Simulation summary

SrLaGa2 in P21/m; DFT (r2SCAN); ε″ (interband, 0.5 eV): 38; ε″ (interband, 0.75 eV): 34; ε″ (interband, 1 eV): 22; ε″ (interband, 1.25 eV): 18; ε″ (interband, 1.5 eV): 19; ε″ (interband, 2 eV): 16
tetragonal B₂Ru₅Sc₂Zn in P4/mbm; DFT (r2SCAN); ε″ (interband, 0.5 eV): 90; ε″ (interband, 0.75 eV): 44; ε″ (interband, 1 eV): 51; ε″ (interband, 1.25 eV): 32; ε″ (interband, 1.5 eV): 20; ε″ (interband, 2 eV): 14
La$_3$Pd$_2$Ag$_9$ in Immm; DFT (r2SCAN); ε″ (interband, 0.5 eV): 86; ε″ (interband, 0.75 eV): 53; ε″ (interband, 1 eV): 39; ε″ (interband, 1.25 eV): 28; ε″ (interband, 1.5 eV): 17; ε″ (interband, 2 eV): 11
Sc$_2$Sn in P6$_3$/mmc; DFT (r2SCAN); ε″ (interband, 3 eV): 12; ε″ (interband, 5 eV): 8.0